Calculated properties

[r2SCAN+rVV10 on r2SCAN geometries] F-terminated Si(100)-(2×1) (one F per dimer atom), one impact of a neutral 25 eV Ar atom, incident along the normal, aimed at a point 0.1 Å from the highest Si atom, on a line that passes 0.59 Å from F 1.5 Å above the top and 0.10 Å from Si at the top, slab at 0 K, at the moment of the greatest force on the projectile (remark: not checked against measurements; one trajectory, not a mean): potential energy (relative to the slab at rest and the projectile far away) = 8.43 eV
[r2SCAN+rVV10 on r2SCAN geometries] clean W(110), one impact of a neutral 5 eV H atom, 0° off normal, aimed 0.1 Å from the uppermost W, initial line of flight 0.10 Å from top W and 1.48 Å from W at depth 2.1 Å, T_sub = 0 K, at the time step with the largest force on the projectile (remark: not checked against measurements; one trajectory, not a mean; leaves out the loss to the electrons, which may be larger): potential energy (relative to the slab at rest and the projectile far away) = 5.00 eV